Computed values

[DFT-r2SCAN] amorphous In-Zn oxide (In:Zn = 1:5), O atom (bonded to 4 Zn; 3.22 Å from the defect) at interstitial H (charge -1; as H on metal; nearest metals In at 1.8 Å, Zn at 2.7 Å, In at 2.8 Å, Zn at 2.9 Å and Zn at 2.9 Å) (remark: such values missed their lab check; a learned potential made the glass; usually not the lowest form at this charge; includes a lasting rearrangement of the glass): ¹⁷O quadrupole coupling constant (C_Q) = 0.69 MHz, EFG tensor asymmetry = 0.79
[r2SCAN with semicore states] amorphous indium-gallium oxide (1:1 In:Ga), O atom (bonded to 3 In and 1 Ga at 1.93 to 2.33 Å), defect-free, melt-quenched sample 7 (remark: such values missed their lab check; a learned potential made the glass): ¹⁷O quadrupole coupling constant (C_Q) = 2.89 MHz
[LAK on r2SCAN geometries] a-InGaZnO (In:Ga:Zn = 1:3:2), O atom (bonded to 2 Ga and 1 Zn at 1.84 to 2.00 Å), defect-free, melt-quenched sample 6 (remark: such values missed their lab check; a learned potential made the glass): ¹⁷O quadrupole coupling constant (C_Q) = 4.56 MHz
[DFT-r2SCAN] amorphous In-Ga oxide (In:Ga = 3:1), O atom (bonded to 3 In; 2.82 Å from the defect) at an O vacancy (charge 0; the missing O was bonded to 4 In; nearest metals In at 1.8 Å, In at 2.0 Å, In at 2.4 Å, In at 2.6 Å and In at 3.3 Å) (remark: such values missed their lab check; a learned potential made the glass; it may ionize in a larger cell): ¹⁷O quadrupole coupling constant (C_Q) = 5.26 MHz, EFG tensor asymmetry = 0.13
[LAK on r2SCAN geometries] amorphous In-Ga oxide (In:Ga = 1:2), O atom (bonded to 3 Ga at 1.83 to 2.13 Å), defect-free, quenched sample 7 (remark: such values missed their lab check; a learned potential made the glass): ¹⁷O quadrupole coupling constant (C_Q) = 5.26 MHz
[LAK on r2SCAN geometries] amorphous In-Ga-Zn oxide (In:Ga:Zn = 2:3:1), O atom (of a hydroxyl; neighbours Ga at 1.96 Å (which has 5 O), Ga at 2.09 Å (5 O), In at 2.19 Å (6 O); H at 0.989 Å; 0.99 Å from the defect) at interstitial H (charge +1; as a hydroxyl; nearest metals Ga at 2.6 Å, Ga at 2.6 Å, In at 2.7 Å, Zn at 2.8 Å and Ga at 2.8 Å) (remark: such values missed their lab check; a learned potential made the glass; includes a lasting rearrangement of the glass): ¹⁷O quadrupole coupling constant (C_Q) = -4.94 MHz, EFG tensor asymmetry = 0.39
[r2SCAN with semicore states] amorphous In-Ga-Zn oxide (In:Ga:Zn = 1:1:2), O atom (bonded to 2 In, 1 Ga and 1 Zn at 1.89 to 2.27 Å), defect-free, quenched sample 8 (remark: such values missed their lab check; a learned potential made the glass): ¹⁷O quadrupole coupling constant (C_Q) = -2.74 MHz
[DFT-r2SCAN] a-InGaZnO (In:Ga:Zn = 10:1:1), O atom (neighbours Ga at 1.84 Å (which has 4 O), In at 2.05 Å (6 O), In at 2.10 Å (5 O); 3.77 Å from the defect) at interstitial H (charge -1; as H on metal; nearest metals Zn at 1.9 Å, Ga at 2.0 Å, In at 2.1 Å, In at 3.1 Å and In at 3.1 Å) (remark: such values missed their lab check; a learned potential made the glass; usually not the lowest form at this charge): ¹⁷O quadrupole coupling constant (C_Q) = 4.43 MHz, EFG tensor asymmetry = 0.38